Computed values

We ran DFT (PBEsol) on Y4SnSiS2 (I-4m2) and found that its average volume per atom is 23.5 Å^3/atom.

We ran BEEF-vdW on L12 PtNi3 (Pm-3m) and found that its N(E) within ~0.4 eV of EF is 1.477 states/eV per atom, its spin polarisation near the Fermi level is -55.07 % and its maximum site-projected spin moment is 0.680 μ_B.

We ran WC on a substitutional iron impurity at the silicon site in β-SiC (1 in 27) (remark: doubtful: it includes the strain energy of another functional's geometry) and found that its substitution energy is 3.40 eV.

We ran TM on a neutral Cd vacancy (site 4 of 6) in Cd6S4SeTe (P3m1) (36-atom cell) (remark: doubtful: the moment doesn't fit the electron count, so bands are partly filled on this k-mesh) and found that its total spin moment per cell is 0.727 μ_B and its maximum site-projected spin moment is 0.107 μ_B.

When the VAl5(10-10) surface (P6322) (12.6 Å film) is calculated with DFT-LDA, the N(E) within ~0.2 eV of EF is 0.510 states/eV per atom, the spin polarisation near the Fermi level is -6.88 % and the maximum site-projected spin moment is 2.638 μ_B.

We ran r2SCAN meta-GGA on Ca substituting for Rb in RbGaCr2O8 (C2/m) (1 in 4) and found that its total spin moment per cell is 1 μ_B and its maximum site-projected spin moment is 0.370 μ_B.

We ran DFT (PBEsol) on a substitutional tantalum impurity at the niobium site in Hf3NbMo2N6 (R3) (1 in 4) and found that its N(E) within ~0.4 eV of EF is 0.265 states/eV per atom.

We ran r2SCAN+rVV10 on the Co2Ga2Sn(0001) surface (P-3m1) (4.9 Å film) and found that its work function φ is 4.98 eV.

We ran r2SCAN+D3(BJ)-ATM on a substitutional rhodium impurity at the beryllium site in zinc-blende BeS (F-43m) (1 in 27) and found that its calculated widest gap in the density of states around EF is 1.264 eV and its calculated E_gap (HOMO-LUMO) is 0.775 eV. Measurements on undoped BeS (F-43m) find a band gap of 5.5 eV.

We ran DFT (PBEsol) on a substitutional iron impurity at the iridium site in IrAg2Zn5 (C2/m) (1 in 4) (remark: doubtful) and found that its total spin moment per cell is 1.746 μ_B.

When the (100) surface of Fe4CoPdNi2 (I4mm) (7.2 Å film) is calculated with r2SCAN meta-GGA, the work function φ is 4.58 eV.

When S substituting for As (8-fold site) in CsMg4As3 (P4/mmm) (1 in 12) is calculated with DFT-LDA (remark: doubtful: it includes the strain energy of another functional's geometry), the substitution energy is -0.14 eV.

When a substitutional niobium impurity at the tantalum site in Ta4FeP (P4/mcc) (1 in 16) is calculated with DFT-LDA (remark: doubtful: it includes the strain energy of another functional's geometry), the substitution energy is 0.02 eV.

When a substitutional platinum impurity at the nickel site in NiC2N2S2 (C2/m) (1 in 4) is calculated with DFT-LDA, the total spin moment per cell is 5.955 μ_B and the maximum site-projected spin moment is 1.227 μ_B.

We ran DFT (PBEsol) on V3GaO8 (Cm) and found that its bulk modulus B0 is 191 GPa.

We ran SCAN0 on ordered Hg0.25Zn0.75Se0.625S0.125Te0.25 (P1) (far pair) (remark: doubtful: it includes the strain energy of another functional's geometry) and found that its pair interaction energy E_int (negative values indicate attraction) is -0.095 eV.